Computed values

* HP1-silicon disulfide: HSE06+D3 shortest bond length from Si to its first coordination sphere 2.121 Å, longest center-to-vertex distance in the Si coordination polyhedron 2.132 Å
* Sn3Si3N8 (space group C2): HSE06 shortest bond length from Si to its first coordination sphere 1.701 Å, longest center-to-vertex distance in the Si coordination polyhedron 1.800 Å